With HSE06 on r2SCAN geometries, we obtain for Sb-doped 3C-SiC (F-43m) with 6.25% of the C sites substituted (3.0×10²¹ cm⁻³) (periodically doped with neutral impurities, r2SCAN cell parameters from before doping, excluding SOC) (remark: not checked against measurements) a doping-induced energy shift of the bottom level of the split CB edge manifold of -1.206 eV, a spectral weight of the lowest sublevel of the split CBM of 30 %, an energy of the second-lowest split conduction-band-edge level in the doped crystal relative to the undoped edge of 0.093 eV and an unfolding weight of the second CBM sublevel in order of increasing energy of 66 %.

Calculations on rhenium-doped 2H-MoSe2 (P63/mmc) at a doping level of 5.0×10²⁰ atoms/cm³ (3.12% Mo-site substitution) (neutral dopants periodically arranged in the layered bulk, cell fixed to the undoped r2SCAN+rVV10 one, spin-orbit interaction omitted) with r2SCAN on r2SCAN+rVV10 geometries (remark: not checked against measurements) yield a change in energy on doping of the lowest component of the split majority-spin conduction band edge of -0.050 eV, a majority-spin spectral weight of the lowest CBM sublevel of 89 %, a ΔE on doping (2nd-lowest sublevel of the split CB edge, majority spin) of 0.032 eV and a spectral weight of the second-lowest level into which the conduction band edge splits (majority spin) of 9 %.

Calculations on F-43m 3C-SiC with 0.926% Sn occupancy of the C site (4.5×10²⁰ cm⁻³) (periodically doped with neutral impurities, r2SCAN cell parameters from before doping, excluding SOC) with TASK on r2SCAN geometries (remark: not checked against measurements) yield a doping-induced energy shift of the bottom level of the split CB edge manifold of -0.114 eV, a spectral weight of the lowest sublevel of the split CBM of 32 %, an energy of the second-lowest split conduction-band-edge level in the doped crystal relative to the undoped edge of 0.034 eV and an unfolding weight of the second CBM sublevel in order of increasing energy of 66 %.

Calculations on Ge (Fd-3m) substitutionally doped with 1.4×10²¹ cm⁻³ N (3.12 at.%) (periodically doped with neutral impurities, r2SCAN cell parameters from before doping, excluding SOC, CB edge read at the L point) with r²SCAN (remark: not checked against measurements; the conduction band edge is ill-defined) yield a doping-induced energy shift of the bottom level of the split CB edge manifold of -0.973 eV, a spectral weight of the lowest sublevel of the split CBM of 17 %, an energy of the second-lowest split conduction-band-edge level in the doped crystal relative to the undoped edge of -0.096 eV and an unfolding weight of the second CBM sublevel in order of increasing energy of 67 %.

Calculations on the 4H polytype of SiC (P6₃mc) with bismuth substituted for 6.25% of its carbon atoms (3.0×10²¹ dopants per cm³) (neutral impurity under periodic boundary conditions, hexagonal-layer site surrounded by 4 Si, site-symmetry group 3m, cell held at the undoped r2SCAN lattice, without spin-orbit coupling) with LAK on r2SCAN geometries (remark: not checked against measurements; another form is close in energy, and other methods may prefer it; the conduction band edge is ill-defined) yield a minority-spin energy shift of the lowest split CBM component (doped minus undoped) of -3.190 eV, a spectral weight, lowest split CBM level (minority spin) of 8 %, a shift of the second-lowest minority-spin CBM-derived level upon doping of -0.493 eV, a spectral weight of the 2nd-lowest sublevel of the split CB edge for minority spin of 24 %, a shift on doping of the third-lowest level into which the conduction band edge splits (minority spin) of 0.176 eV and a spectral weight of the third-lowest level into which the conduction band edge splits (minority spin) of 21 %.

With r²SCAN, we obtain for Ta-doped β-Ga2O3 (C2/m, 4.17% of Ga sites substituted, 1.6×10²¹ cm⁻³) (periodically repeated neutral dopants, site with 6 O neighbors, r2SCAN lattice constants of the pristine host, no SOC) (remark: not checked against measurements) a change in energy on doping of the lowest component of the split majority-spin conduction band edge of -0.016 eV, a majority-spin spectral weight of the lowest CBM sublevel of 90 %, a ΔE on doping (2nd-lowest sublevel of the split CB edge, majority spin) of 0.425 eV and a spectral weight of the second-lowest level into which the conduction band edge splits (majority spin) of 8 %.

Calculations on the 4H polytype of SiC (P6₃mc) with aluminum substituted for 2.78% of its carbon atoms (1.3×10²¹ dopants per cm³) (ordered neutral k-site dopants, 4 Si neighbors, undoped-host lattice (r2SCAN), site sym. 3m, w/o SOC) with r²SCAN (remark: not checked against measurements; another form is close in energy, and other methods may prefer it) yield a minority-spin energy shift of the lowest split CBM component (doped minus undoped) of 0.037 eV, a spectral weight, lowest split CBM level (minority spin) of 55 %, a shift of the second-lowest minority-spin CBM-derived level upon doping of 0.178 eV and a spectral weight of the 2nd-lowest sublevel of the split CB edge for minority spin of 39 %.

Calculations on 2H-MoSe2 (P63/mmc) with Ta on 12.5% of the Mo sites (2.0×10²¹ cm⁻³) (bulk layered crystal, periodic array of neutral dopants, at the undoped r2SCAN+rVV10 lattice, no spin-orbit coupling) with TASK on r2SCAN+rVV10 geometries (remark: not checked against measurements) yield a minority-spin energy shift of the lowest split CBM component (doped minus undoped) of 0.077 eV, a spectral weight, lowest split CBM level (minority spin) of 75 %, a shift of the second-lowest minority-spin CBM-derived level upon doping of 0.199 eV and a spectral weight of the 2nd-lowest sublevel of the split CB edge for minority spin of 14 %.

With TASK on r2SCAN geometries, we obtain for Tl-doped β-Ga2O3 (C2/m, 4.17% of Ga sites substituted, 1.6×10²¹ cm⁻³) (ordered array of neutral impurities, 6 nearest-neighbor O, pure host's r2SCAN lattice, local symmetry Cs, spin-orbit coupling neglected) (remark: not checked against measurements) a doping-induced energy shift of the bottom level of the split CB edge manifold of -0.273 eV, a spectral weight of the lowest sublevel of the split CBM of 91 %, an energy of the second-lowest split conduction-band-edge level in the doped crystal relative to the undoped edge of 1.504 eV and an unfolding weight of the second CBM sublevel in order of increasing energy of 8 %.

Calculations on the 4H polytype of SiC (P6₃mc) with nitrogen substituted for 2.78% of its silicon atoms (1.3×10²¹ dopants per cm³) (charge-neutral periodic doping, quasicubic site bonded to 4 carbon atoms, cell fixed to the undoped r2SCAN lattice, dopant site symmetry m, no spin-orbit interaction) with HSE06 on r2SCAN geometries (remark: not checked against measurements; another form is close in energy, and other methods may prefer it) yield a minority-spin energy shift of the lowest split CBM component (doped minus undoped) of -0.326 eV, a spectral weight, lowest split CBM level (minority spin) of 34 %, a shift of the second-lowest minority-spin CBM-derived level upon doping of 0.048 eV, a spectral weight of the 2nd-lowest sublevel of the split CB edge for minority spin of 27 %, a shift on doping of the third-lowest level into which the conduction band edge splits (minority spin) of 0.316 eV and a spectral weight of the third-lowest level into which the conduction band edge splits (minority spin) of 38 %.

With r²SCAN, we obtain for Sb-doped InGaZnO4 (R3m, 6.25% of Zn sites, 7.7×10²⁰ cm⁻³) (crystal with separate Ga and Zn layers, neutral dopants in a periodic supercell, undoped r2SCAN lattice parameters, Cs site symmetry, without SOC) (remark: not checked against measurements) a doping-induced energy shift of the bottom level of the split CB edge manifold of -0.765 eV, a spectral weight of the lowest sublevel of the split CBM of 40 %, an energy of the second-lowest split conduction-band-edge level in the doped crystal relative to the undoped edge of 0.394 eV and an unfolding weight of the second CBM sublevel in order of increasing energy of 58 %.

With TASK on r2SCAN geometries, we obtain for the 4H polytype of SiC (P6₃mc) with boron substituted for 6.25% of its carbon atoms (3.0×10²¹ dopants per cm³) (ordered neutral k-site dopants, 4 Si neighbors, undoped-host lattice (r2SCAN), site sym. 3m, w/o SOC) (remark: not checked against measurements; another form is close in energy, and other methods may prefer it; its carriers are neither clearly free nor bound) a minority-spin energy shift of the lowest split CBM component (doped minus undoped) of 0.034 eV, a spectral weight, lowest split CBM level (minority spin) of 57 %, a shift of the second-lowest minority-spin CBM-derived level upon doping of 0.367 eV and a spectral weight of the 2nd-lowest sublevel of the split CB edge for minority spin of 34 %.

With TASK on r2SCAN geometries, we obtain for the P63mc phase of GaN incorporating 2.7×10²¹ Se atoms per cm³ in place of 6.25% of its N atoms (periodically doped with neutral impurities, r2SCAN cell parameters from before doping, excluding SOC) (remark: not checked against measurements; its carriers are neither clearly free nor bound; the conduction band edge is ill-defined) a doping-induced energy shift of the bottom level of the split CB edge manifold of -0.641 eV, a spectral weight of the lowest sublevel of the split CBM of 59 %, an energy of the second-lowest split conduction-band-edge level in the doped crystal relative to the undoped edge of 0.969 eV and an unfolding weight of the second CBM sublevel in order of increasing energy of 32 %.

Calculations on 2H-WSe2 (P63/mmc) with Nb on 12.5% of the W sites (2.0×10²¹ cm⁻³) (bulk layered crystal, periodic array of neutral dopants, at the undoped r2SCAN+rVV10 lattice, no spin-orbit coupling) with HSE06 on r2SCAN+rVV10 geometries (remark: not checked against measurements) yield a minority-spin energy shift of the lowest split CBM component (doped minus undoped) of 0.090 eV, a spectral weight, lowest split CBM level (minority spin) of 85 %, a shift of the second-lowest minority-spin CBM-derived level upon doping of 0.187 eV and a spectral weight of the 2nd-lowest sublevel of the split CB edge for minority spin of 10 %.

Calculations on the P-4m2 phase of Si3Ge in which nitrogen substitutes for 12.5% of the germanium atoms (1.5×10²¹ dopants per cm³) (ordered alloy, periodic array of neutral dopants, at the undoped r2SCAN lattice, site symmetry m, no spin-orbit coupling) with r²SCAN (remark: not checked against measurements; another form is close in energy, and other methods may prefer it; the conduction band edge is ill-defined) yield a change in energy on doping of the lowest component of the split majority-spin conduction band edge of -1.119 eV, a majority-spin spectral weight of the lowest CBM sublevel of 19 %, a ΔE on doping (2nd-lowest sublevel of the split CB edge, majority spin) of -0.498 eV, a spectral weight of the second-lowest level into which the conduction band edge splits (majority spin) of 9 %, a shift on doping of the third-lowest level into which the conduction band edge splits (majority spin) of 0.123 eV and a spectral weight of the third-lowest level into which the conduction band edge splits (majority spin) of 46 %.

Calculations on InGaZnO4 (R3m) with Ti on 25% of the In sites (3.1×10²¹ cm⁻³) (crystal with Ga and Zn in separate layers, periodic array of neutral dopants, at the undoped r2SCAN lattice, no spin-orbit coupling) with LAK on r2SCAN geometries (remark: not checked against measurements; dopant states pin the Fermi level, so the carrier count is an estimate) yield a change in energy on doping of the lowest component of the split majority-spin conduction band edge of 0.210 eV, a majority-spin spectral weight of the lowest CBM sublevel of 88 %, a ΔE on doping (2nd-lowest sublevel of the split CB edge, majority spin) of 0.711 eV and a spectral weight of the second-lowest level into which the conduction band edge splits (majority spin) of 7 %.

Calculations on Ge (Fd-3m) substitutionally doped with 1.4×10²¹ cm⁻³ Si (3.12 at.%) (periodically doped with neutral impurities, r2SCAN cell parameters from before doping, excluding SOC, CB edge read at the L point) with r²SCAN (remark: not checked against measurements) yield a doping-induced energy shift of the bottom level of the split CB edge manifold of -0.021 eV, a spectral weight of the lowest sublevel of the split CBM of 75 %, an energy of the second-lowest split conduction-band-edge level in the doped crystal relative to the undoped edge of 0.091 eV and an unfolding weight of the second CBM sublevel in order of increasing energy of 25 %.

Calculations on the P63mc phase of GaN incorporating 2.7×10²¹ S atoms per cm³ in place of 6.25% of its N atoms (periodically doped with neutral impurities, r2SCAN cell parameters from before doping, excluding SOC) with LAK on r2SCAN geometries (remark: not checked against measurements; its carriers are neither clearly free nor bound; the conduction band edge is ill-defined) yield a doping-induced energy shift of the bottom level of the split CB edge manifold of -0.336 eV, a spectral weight of the lowest sublevel of the split CBM of 74 %, an energy of the second-lowest split conduction-band-edge level in the doped crystal relative to the undoped edge of 1.133 eV and an unfolding weight of the second CBM sublevel in order of increasing energy of 19 %.

Calculations on Bi-doped 3C-SiC (F-43m) with 3.12% of the C sites substituted (1.5×10²¹ cm⁻³) (periodically doped with neutral impurities, r2SCAN cell parameters from before doping, excluding SOC) with HSE06 on r2SCAN geometries (remark: not checked against measurements) yield a doping-induced energy shift of the bottom level of the split CB edge manifold of -0.732 eV, a spectral weight of the lowest sublevel of the split CBM of 31 %, an energy of the second-lowest split conduction-band-edge level in the doped crystal relative to the undoped edge of 0.106 eV and an unfolding weight of the second CBM sublevel in order of increasing energy of 65 %.

Calculations on InGaZnO4 (R3m) with W on 11.1% of the In sites (1.4×10²¹ cm⁻³) (crystal with Ga and Zn in separate layers, periodic array of neutral dopants, at the undoped r2SCAN lattice, site symmetry m, no spin-orbit coupling) with HSE06 on r2SCAN geometries (remark: not checked against measurements; dopant states pin the Fermi level, so the carrier count is an estimate) yield a change in energy on doping of the lowest component of the split majority-spin conduction band edge of -0.091 eV, a majority-spin spectral weight of the lowest CBM sublevel of 75 %, a ΔE on doping (2nd-lowest sublevel of the split CB edge, majority spin) of 0.375 eV, a spectral weight of the second-lowest level into which the conduction band edge splits (majority spin) of 9 %, a shift on doping of the third-lowest level into which the conduction band edge splits (majority spin) of 0.528 eV and a spectral weight of the third-lowest level into which the conduction band edge splits (majority spin) of 15 %.

Calculations on ZnO (space group P6_3mc) doped with 8.8×10²⁰ cm⁻³ of Sn replacing 2.08% of the Zn atoms (periodically doped with neutral impurities, r2SCAN cell parameters from before doping, excluding SOC) with HSE06 on r2SCAN geometries (remark: not checked against measurements; the conduction band edge is ill-defined) yield a doping-induced energy shift of the bottom level of the split CB edge manifold of -0.635 eV, a spectral weight of the lowest sublevel of the split CBM of 72 %, an energy of the second-lowest split conduction-band-edge level in the doped crystal relative to the undoped edge of 0.959 eV and an unfolding weight of the second CBM sublevel in order of increasing energy of 27 %.

With r2SCAN on r2SCAN+rVV10 geometries, we obtain for nitrogen-doped 2H-MoSe2 (P63/mmc) at a doping level of 5.0×10²⁰ atoms/cm³ (1.56% Se-site substitution) (neutral dopants periodically arranged in the layered bulk, cell fixed to the undoped r2SCAN+rVV10 one, spin-orbit interaction omitted) (remark: not checked against measurements; its carriers are neither clearly free nor bound) a minority-spin energy shift of the lowest split CBM component (doped minus undoped) of 0.037 eV, a spectral weight, lowest split CBM level (minority spin) of 76 %, a shift of the second-lowest minority-spin CBM-derived level upon doping of 0.156 eV and a spectral weight of the 2nd-lowest sublevel of the split CB edge for minority spin of 14 %.

Calculations on Bi-substituted SiGe (F-43m, Ge-site dopant fraction 6.25%, dopant concentration 1.5×10²¹ cm⁻³) (ordered alloy, periodic dopants in charge state q = 0, undoped lattice parameters from r2SCAN, w/o SOC) with LAK on r2SCAN geometries (remark: not checked against measurements) yield a doping-induced energy shift of the bottom level of the split CB edge manifold of -0.167 eV, a spectral weight of the lowest sublevel of the split CBM of 84 %, an energy of the second-lowest split conduction-band-edge level in the doped crystal relative to the undoped edge of 0.346 eV and an unfolding weight of the second CBM sublevel in order of increasing energy of 13 %.

Calculations on 2H-WSe2 (P63/mmc) with Ta on 12.5% of the W sites (2.0×10²¹ cm⁻³) (bulk layered crystal, periodic array of neutral dopants, at the undoped r2SCAN+rVV10 lattice, no spin-orbit coupling) with TASK on r2SCAN+rVV10 geometries (remark: not checked against measurements) yield a minority-spin energy shift of the lowest split CBM component (doped minus undoped) of 0.080 eV, a spectral weight, lowest split CBM level (minority spin) of 77 %, a shift of the second-lowest minority-spin CBM-derived level upon doping of 0.185 eV and a spectral weight of the 2nd-lowest sublevel of the split CB edge for minority spin of 15 %.